DFT results

Crystal  Space group  System  Theory  Remark  Result
an extra Zn atom in silicon-rich hydrogenated amorphous silicon nitride (SiN:H) with 13% H  -  charge 0, mean over cells' lowest sites  r2SCAN meta-GGA  not checked against measurements; the glass is a bond-switching model  solution energy (against bulk Zn) 0.91 eV; solution energy (against a free Zn atom) -0.57 eV
an extra Na atom in amorphous Ta75Si25  -  relaxed from the largest voids, mean over sites  r2SCAN meta-GGA  not checked against measurements; a learned potential made the glass  solution energy (against bulk Na) 4.15 eV
interstitial Cu atom in OSG (SiCOH) with two methyl groups per three Si atoms  -  total charge +2, EF halfway between the band edges, sample mean over cells with the metal at each cell's lowest-energy site  r²SCAN+rVV10 on r²SCAN geometries  not checked against measurements; the glass is a bond-switching model  solution energy (against bulk Cu) 5.28 eV; solution energy (against a free Cu atom) 1.14 eV
Sc_i in amorphous Si3N4  -  total charge +1, EF halfway between the band edges, sample mean over cells with the metal at each cell's lowest-energy site  DD-PBE0 on r²SCAN geometries  not checked against measurements; a learned potential made the glass; the guest binds to a flaw of the glass in some cells; the glass settled further in some cells  solution energy (against a free Sc atom) -5.71 eV
an extra Sb atom in organosilicate glass (SiCOH) with one methyl group to each Si  -  charge 0, mean over cells' lowest sites  PBEsol on r²SCAN geometries  not checked against measurements; the glass is a bond-switching model  solution energy (against bulk Sb) 2.38 eV; solution energy (against a free Sb atom) -0.72 eV
platinum  Fm-3m, No. 225  nitrogen interstitial (N(i)), most favorable position, N 4-fold coordinated by Pt, with respect to N in gaseous N2  RPBE on rescaled r²SCAN geometries  the same calculation in r2SCAN missed its lab check on heats of solution; run without spin, though r2SCAN would give the crystal moments  solution energy (without zero-point energy) 2.29 eV; solution energy (with zero-point energy from r2SCAN) 2.34 eV
PtAl2  Fm-3m  interstitial C, most stable site, C next to 1 Pt and 4 Al, host Pt displaced off the lattice sites, C taken from diamond  RPBE on rescaled r²SCAN geometries  not checked against measurements; a lower, broken-up form of the interstitial isn't counted  solution energy (without zero-point energy) 2.60 eV
Ag  Fm-3m  F trapped at a vacancy, F next to 12 Ag, including the vacancy's formation, F taken from HF with release of H2  r2SCAN meta-GGA  not checked against measurements  solution energy (without zero-point energy) 1.10 eV
titanium diboride  P6/mmm, No. 191  molybdenum dopant on a titanium site (MoTi), chemical potentials bounded by the elemental phases or spontaneous vacancy formation, competing compounds not considered  optB86b-vdW on r²SCAN geometries  not checked against measurements; may not be converged with the cell's size  solution energy (Ti-rich, Mo from bulk Mo) 1.88 eV; solution energy (B-rich, Mo from bulk Mo) -1.41 eV
Ru_i in amorphous Al3O3N  -  total charge +1, EF halfway between the band edges, sample mean over cells with the metal at each cell's lowest-energy site  DD-PBE0 on r²SCAN geometries  not checked against measurements; a learned potential made the glass  solution energy (against a free Ru atom) -2.24 eV
interstitial Cu in low-density vitreous SiO2  -  total charge -1, EF halfway between the band edges, sample mean over cells with the metal at each cell's lowest-energy site  r2SCAN meta-GGA  not checked against measurements; the glass is a bond-switching model  solution energy (against bulk Cu) 4.46 eV; solution energy (against a free Cu atom) 0.56 eV
TiSi2  Fddd  B trapped at a vacancy of Ti, B next to 4 Si and 2 Ti, including the vacancy's formation, B taken from B2H6 with release of H2, removed Ti referred to the pure element  RPBE on rescaled r²SCAN geometries  not checked against measurements  solution energy (without zero-point energy) 4.35 eV; solution energy (with zero-point energy from r2SCAN) 4.03 eV